r²SCAN run on LiN in R-3m finished: density ρ = 1.58 g/cm^3, ΔE vs. competing phases = 91 meV per atom, cohesion energy = 3.48 eV per atom
r²SCAN run on Cs2Sn3S6 in C2/m finished: enthalpy of formation = -0.79 eV per atom